First-principles data

When substitutional Al at the N site in an amorphous HfO2 stack between TiN(111) electrodes with 5.2 extra O/nm² (at interface 1, in the electrode monolayer next to the oxide, with 6 Ti–defect bonds, 8.6×10¹³ cm⁻²) is calculated with LAK (remark: one site in one model; the defect moves or rebonds away from this site; includes a wider rearrangement of the stack; only its sign was checked against measurements), the change in electron barrier height, ΔΦ_B,n (positive = higher EWF) is 0.38 eV.
We ran LAK on the O_N substitution in the TiN(001)/amorphous ZrO2/TiN(001) sandwich containing 5.2 extra O per nm² (at interface 1, in the electrode monolayer next to the oxide, with 5 Ti–defect bonds, 8.6×10¹³ cm⁻²) (remark: one site in one model; only its sign was checked against measurements) and found that its change in electron barrier height, ΔΦ_B,n (positive = higher EWF) is -0.03 eV.
We ran DFT-r2SCAN on C_N in TiN(111)/o-Hf0.5Zr0.5O2/TiN(111) (O excess of 5.6 nm⁻²) (at a depth of 1.1 Å into the electrode from interface 1, bonded to 6 Ti, 6.3×10¹³ cm⁻²) (remark: one site in one model; the oxide holds a little charge at the Fermi level; only its sign was checked against measurements) and found that its change in electron barrier height, ΔΦ_B,n (positive = higher EWF) is 0.00 eV.